DFT results

Calculations on an O atom (bonded to 2 Al at 1.68 to 1.70 Å with an angle of 164°; 3.0 Å from the defect's centre; 4.8 Å into the amorphous Al2O3 from the interface) at an O vacancy with added 2 H (charge 0; 2.2 Å into the amorphous Al2O3 from the interface) in a stack of amorphous Al₂O₃/amorphous SiO₂ heterostructure with HSE06 ΔSCF (remark: atoms' shifts narrowly missed their lab check; one small model of the interface) yield a XPS binding-energy shift of O 1s from the same atom's defect-free value of -0.09 eV.

With HSE, we obtain for an O vacancy in the near-interface region of crystalline monoclinic ZrO₂(001) on amorphous SiO₂ (site 1.8 Å inside monoclinic ZrO₂, counted from interface 2, coordinated to 3 Zr) (remark: one site in one model) a net spin moment, q = 0 of 0.00 μ_B and a shortest Zr···Zr separation across the vacancy, charge state 0 of 3.46 Å.

Calculations on a vacuum-separated ZrO₂ (1̄11) slab containing 6 cation layers and constructed from the monoclinic structure (space group P21/c) (1 Zr replaced by Mg in the middle of the film, with 1 O vacancy, per 44 Å² cell, no adsorbates) with one-shot HSE06 on r2SCAN+rVV10 orbitals and geometries (remark: not checked against measurements) yield an energy of solution of Mg from B1 MgO, releasing monoclinic ZrO₂ of 1.899 eV per Mg.

With r²SCAN, we obtain for diffusion of the pair of substitutional Ge and a vacancy on Ni sites along the Σ5 (310)[001] symmetric tilt grain boundary in CsCl-type NiAl (remark: not checked against measurements; a lower path may exist) a migration energy barrier in the [001] direction of 1.16 eV.

Calculations on the pre-reaction complex of the gas-phase protolysis WO₂Cl₂ + H₂O₂ → WO₂(OOH)Cl + HCl (S = 0) with r2SCAN-D4//ωB97X-D3(BJ) (remark: not checked against measurements) yield an enthalpy minus the summed enthalpies of the isolated reactants, all at 298 K of -46.0 kJ/mol.

With GGA-PBEsol, we obtain for monoclinic (P21/c) Hf0.5Zr0.5O2 (clamped to the polar phase's (101) plane at +3% biaxial strain, in its own lowest orientation, one quasi-random Hf16Zr16O64 cell) (remark: not checked against measurements) a ΔE relative to the polar Pca2_1 film of -59.7 meV per formula unit.

Calculations on tin on the hafnium site paired with lutetium on the hafnium site in monoclinic hafnium oxide (charge +1, spin 1, about C1 symmetry, nucleus: Lu with 7 O at 2.19 to 2.38 Å, part of the defect, 2.23 Å from the atom with the most spin) with DD-PBE0 on HSE06 geometries (remark: the isotropic part lacks core polarization) yield a ¹⁷⁵Lu isotropic hyperfine parameter a of 5.59 MHz and an anisotropic ¹⁷⁵Lu hyperfine constant b (A∥ = a + 2b) of 7.04 MHz.

With DFT-LDA, we obtain for polar orthorhombic (Pca21) HfO₂ with Mg on 3.12% of the cation sites and Nb on 6.25% of the cation sites (stress-free, Hf₂₉Nb₂MgO₆₄ SQS supercell, one configuration) (remark: not checked against measurements) a Hill average of the bulk modulus, KH of 231 GPa and a G_VRH of 117 GPa.

With rev-vdW-DF2, we obtain for CH₃ on Si-terminated tetragonal MoSi₂(112) with 8.1 preadsorbed Cl atoms per nm² (in-plane cell area 1.24 nm²) (remark: the surface itself rearranges; the layer rearranges into a higher form than its reference, and a lower one may exist; the layer has a lower arrangement that the search missed; may include a further rebuilding of the surface) a smallest bond length between C of the adsorbate and Si of the surface of 1.89 Å and a d_C–H of the adsorbed species of 1.10 Å.

Calculations on an O atom (bonded to 1 In, 2 Ga and 1 Zn; 2.62 Å from the defect) at interstitial H (charge +1; as a hydroxyl; nearest metals Ga at 2.3 Å, In at 2.5 Å, Zn at 2.5 Å, In at 2.8 Å and In at 3.4 Å) in amorphous InGaZnO4 with r²SCAN (remark: not checked against measurements; a learned potential made the glass; includes a lasting rearrangement of the glass; without the cell's charged background, about 0.2 eV higher per unit of positive charge; with the core hole its sign may differ) yield an O 1s binding energy shift in the initial-state approximation, relative to the O mean in the pristine film of 0.09 eV and an initial-state contribution to the O 1s binding energy shift, referenced to the same atom with no defect present of -0.27 eV.

With ωB97M-V//ωB97X-D3(BJ), we obtain for the reactant complex of the gas-phase ligand exchange PtH(CH3)(CO)2 + AlH3 → PtH2(CO)2 + AlH2(CH3) (singlet) (remark: not checked against measurements) an enthalpy minus the summed enthalpies of the isolated reactants, all at 298 K of -45.6 kJ/mol.

Calculations on H2O adsorbed on Al/Cu-terminated η2-CuAl(001) (axes b < c < a) with r2SCAN+rVV10//rev-vdW-DF2 (remark: the same calculation in rev-vdW-DF2 missed its lab check on binding energies) yield a free energy of adsorption with harmonic vibrational contributions at 200 °C and 10 Pa of 0.24 eV, a free energy of adsorption with harmonic vibrational contributions at 300 °C and 10 Pa of 0.46 eV and a free energy of adsorption with harmonic vibrational contributions at 400 °C and 10 Pa of 0.68 eV.

With HSE06-D3(BJ)//r2SCAN+rVV10, we obtain for the reaction N2(g) → N2* (addition to dangling bonds; one N atom bonds to each site) at two top atoms that face each other across a trough (bare Si and bare C) on otherwise H-covered 4H-SiC(11-20) (1.07 nm² cell) (remark: not checked against measurements) an E(product) − E(separated reactants) of -0.62 eV.

Calculations on a sodium interstitial defect in beta-silicon nitride (#176) (q = +1) with r²SCAN (remark: rough, as an atom is too loosely held to be harmonic) yield an on-site IFC of Na (softest axis) of 0.5 eV/Å², a Na self-force constant in the principal direction of intermediate stiffness of 7.1 eV/Å² and an on-site IFC of Na (stiffest axis) of 7.1 eV/Å².

With r2SCAN ΔSCF on HSE06 geometries, we obtain for an O atom (bonded to 1 H at 1.00 Å, 1 Al at 1.74 Å and 1 In at 2.13 Å; bonded to the added H; 2.1 Å into the amorphous InGa3Zn2O8 from the interface) at N on O's site with added H (charge +6; 1.6 Å into the amorphous InGa3Zn2O8 from the interface) in a stack of amorphous Al₂O₃/amorphous InGa₃Zn₂O₈ heterostructure (remark: atoms' shifts narrowly missed their lab check; one small model of the interface; includes a wider rearrangement of the stack; an unsure alignment) an O 1s chemical shift from the average binding energy in the bulk-like region of the amorphous InGa₃Zn₂O₈ in the absence of the defect of 1.85 eV.

Calculations on a Zn atom (bonded to 4 O at 1.97 to 2.05 Å) in amorphous oxide of In and Zn in the atomic ratio 2:1 (quenched structure 4, no defects) with LAK on r2SCAN geometries (remark: such values missed their lab check; a learned potential made the glass; the sign means little, as η is near 1) yield a zinc-67 quadrupolar coupling C_Q of 14.3 MHz.

With HSE06-D3(BJ) on r2SCAN+rVV10 geometries, we obtain for MoSSe bilayer in the midpoint stacking of AbA BcB and AbA CaC, layers Se-Mo-S (lower) and S-Mo-Se (upper) counted from the bottom (in-plane lattice strained -4% along both axes, site letters run upward, cations lowercase and anions uppercase) (remark: not checked against measurements; sensitive to the layer spacing, which this method didn't relax) a relative energy with respect to AbA BcB stacking of 25.30 meV per unit cell.

With r2SCAN+rVV10, we obtain for one Kr atom in amorphous Nb2O5 (at one cell's bottleneck, in a ring of 5 Nb and 5 O atoms, centred 1.97 Å from the nearest atom of the undisturbed glass, closest contact Kr to O 2.53 Å, at the transition state) (remark: a learned potential made the glass; bonds of the glass change; one of the path's saddles is unconfirmed, so the barrier may be too low) a krypton partial charge from Bader analysis of 0.07 e, a Δr_max of the host atoms of 0.65 Å, a host strain energy of 1.71 eV and a host distortion energy retained after the gas is removed of 0.11 eV.

With r²SCAN, we obtain for an extra Ru atom in amorphous Sc2O3 (charge +4, mean over cells' lowest sites) (remark: a learned potential made the glass) a Ru Bader charge of 1.78 e and a total magnetisation of 2 μ_B.

With r2SCAN+rVV10, we obtain for a C atom (in C4H9O; bonded to O and 3 C) of the adsorbed product of the step OH* + tBuOH → OtBu* + H2O on hydroxylated (0001) surface of wurtzite ZnO with 5.6 bridging OH groups per nm² (θ = 0.92 nm⁻²) (remark: the slab has an unscreened polarization field; the product may have lower forms) a bond distance R(C–O) of 1.42 Å, a C-C bond distance of 1.53 Å and a vertical distance above the highest heavy atom of the adsorbate-free surface of 1.5 Å.

Calculations on one C atom on free-standing monolayer 1H-WSe2 with two Se vacancies, one in each face and as close as they can be (where it lands) with HSE06-D3(BJ) on r2SCAN+rVV10 geometries yield a computed E_LUMO − E_HOMO at Γ (79 sheet atoms per periodic cell) of 1.64 eV.

With HSE06 ΔSCF on r2SCAN+rVV10 geometries, we obtain for a C atom (in C6H18HfN3; bonded to 3 H and N; one of 2 alike) of the adsorbed product of the step O-Hf(NEtMe)3* + NH3 → O-Hf(NH2)(NEtMe)2* + HNEtMe (earlier: Hf(NEtMe)4 binds at O-H and loses NEtMe as HNEtMe) on α-cristobalite SiO₂(101) surface with 4.9 single silanol groups per nm² (θ = 0.61 nm⁻²) (remark: not checked against measurements; the product may have lower forms) a C 1s core-level shift (CLS) vs. C bonded to 3 H and N in gas-phase TEMAH, averaged over 4 such atoms of -0.05 eV.

Calculations on a hydrogen interstitial defect paired with lithium on the gallium site in wurtzite gallium nitride (charge +1, spin 1, about Cs symmetry, nucleus: Ga with 4 N at 1.91 to 1.96 Å, 3.84 Å from the atom with the most spin, mean of 2 alike) with DD-PBE0 on HSE06 geometries (remark: the isotropic part lacks core polarization) yield a Fermi contact term for ⁶⁹Ga of -9.90 MHz and a ⁶⁹Ga anisotropic hyperfine parameter b (A∥ = a + 2b) of 0.74 MHz.

Calculations on Zn-Zr co-doped wurtzite GaN with 8.33% Zn and 8.33% Zr on the cation sites ((0001) film, biaxial strain ε = +2%, one Ga₄₀Zn₄Zr₄N₄₈ quasirandom cell, no domain walls) with DFT-LDA (remark: not checked against measurements) yield a piezoelectric coefficient e33 of 1.57 C/m², a piezoelectric coefficient e31 of -0.35 C/m², a piezoelectric coefficient e15 of -0.21 C/m² and a piezoelectric modulus e31,f of a laterally clamped film of -0.88 C/m².

Calculations on substitutional hafnium in Zr (zirconium) (#194) with PBEsol on r2SCAN geometries (remark: not checked against measurements) yield a solution energy of Hf relative to bulk Hf of 0.00 eV.

Calculations on H interstitial near the amorphous ZrO₂/amorphous Al₂O₃ interface (within amorphous Al₂O₃, 1.4 Å off interface 2, attached to 1 O in charge state q = +1, to 1 Zr in charge state q = -1) with HSE (remark: one site in one model; includes a wider rearrangement of the stack; its depth differs with its charge; this method missed its lab check) yield an E(+1/-1) − EV, with EV of amorphous ZrO₂ of 4.11 eV, an E_CBM(a-ZrO₂) − ε(+1/-1) of 0.95 eV, an E(+1/-1) − EV, with EV of amorphous Al₂O₃ of 3.76 eV and an E_CBM(a-Al₂O₃) − ε(+1/-1) of 1.68 eV.

Calculations on a Zn atom (with a share of the trapped electrons; neighbours O at 1.95, 1.97 and 2.12 Å; nearest metal Zn at 2.60 Å; 1.74 Å from the defect) at an O vacancy (charge 0; the missing O was bonded to 4 Zn; nearest metals Zn at 1.5 Å, Zn at 1.6 Å, Zn at 1.7 Å, Zn at 2.9 Å and Zn at 3.2 Å) in amorphous InGaZnO_x (In/Ga/Zn molar ratio 5/1/6) with r²SCAN (remark: not checked against measurements; a learned potential made the glass; with the core hole its sign may differ) yield a Zn 1s binding energy shift in the initial-state approximation, relative to the Zn mean in the pristine film of 0.54 eV and an initial-state contribution to the Zn 1s binding energy shift, referenced to the same atom with no defect present of 0.91 eV.

Calculations on germanium on the tantalum site in Ta₂C (tantalum hemicarbide) (#164) with PBEsol on r2SCAN geometries (remark: not checked against measurements) yield a Ge impurity formation energy, referenced to bulk Ge and bulk Ta of 3.18 eV.

Calculations on a gold interstitial defect in cubic scandium oxide with DD-RSH-CAM (remark: a lower state may be missing; a further charge may be stable; this method missed its lab check) yield a q_min (lowest stable charge state) of -1 e.

Calculations on the aqueous cleavage of the Al-N bond of Al(OH)2(H2O)-NH2 (a cluster model of AlN) by water (3 further explicit waters, in pure water, hydrolysis) with ωB97M-V/C-PCM//B3LYP-D4 (remark: this method missed its lab check; the change with temperature is unreliable; the metal has fewer neighbors than in many solids, so may react far more easily than its film; the metal may hold too few waters; ωB97M-V's barriers on metals are below measured ones) yield a log10 of the Eyring rate constant per bond (s⁻¹) in pure water at 80 °C of 7.6 and a log10 of the Eyring rate constant per bond (s⁻¹) in pure water at 160 °C of 7.1.

With HSE, we obtain for interstitial O near SiO₂ on Si-strained Si₀.₅Ge₀.₅(001) (host a-SiO₂, depth from interface 1: 0.3 Å, bonded neighbors: 2 Si at q = 0, 2 Si at q = -2) (remark: one site in one model; its rebonding leaves an atom further out short of a bond) a net spin moment, q = -2 of 0.00 μ_B, a nearest-neighbour distance of the O atom (O–Si), q = -2 of 1.624 Å and an IAO-based partial atomic charge on O at total charge -2 of -0.93 e.

With PBE0-D3(BJ)//ωB97X-D3(BJ), we obtain for gaseous BCl2(NiPr2) (name: dichloro(diisopropylamino)borane) (remark: not checked against measurements) a first adiabatic ionization energy of 8.38 eV.